DFT results

Crystal, System, Functional, Remark, Result
"Cl-covered Si(001)-2×1, strained by −3.0% in its plane", "reaction GeH4(g) + Cl* → H* + GeH3Cl(g) (exchange with a surface group; the two bonds swap partners) at a surface Si atom, 2.22 nm² cell", transition-state theory on r2SCAN+rVV10, not checked against measurements, "common logarithm of the barrier-crossing frequency per free site, in s⁻¹, from the gas at 1 Torr and 400 °C -9.7; common logarithm of the barrier-crossing frequency per free site, in s⁻¹, from the gas at 1 Torr and 600 °C -6.7; common logarithm of the barrier-crossing frequency per free site, in s⁻¹, from the gas at 1 Torr and 800 °C -4.8; common logarithm of the barrier-crossing frequency per free site, in s⁻¹, from the gas at 1 Torr and 1000 °C -3.5"
α-cristobalite SiO2(101) with 4.9 single silanols per nm², "reaction O-MoCl4* + N2H4 → O-MoCl3(NHNH2)* + HCl (co-reactant's ligand exchange; following O-H* + MoCl5 → O-MoCl4* + HCl; the grafted Mo is bonded to one O of the surface), 1.63 nm² cell", transition-state theory on HSE06-D3(BJ)//r2SCAN+rVV10 with a CCSD(T) cluster correction, r2SCAN+rVV10 missed its lab check on barriers; a lower path may exist, "common logarithm of the barrier-crossing frequency per free site, in s⁻¹, from the gas at 1 Torr and 400 °C 1.5; log10 k_ads→TS (k in s⁻¹) at 100 °C -6.4; log10 k_ads→TS (k in s⁻¹) at 200 °C -2.5; log10 k_ads→TS (k in s⁻¹) at 300 °C 0.1; log10 k_ads→TS (k in s⁻¹) at 400 °C 1.9"